First-principles data

## cyclo[C(CH2CH3)CH2CH2CH2CH]_ads → cyclo[C(CH2CH3)CH2CH2CHCH]_ads + H_ads at the ruthenium (10-15) surface
r²SCAN+rVV10//rev-vdW-DF2 results
remark: not checked against measurements
reaction energy (each species adsorbed separately): -0.46 eV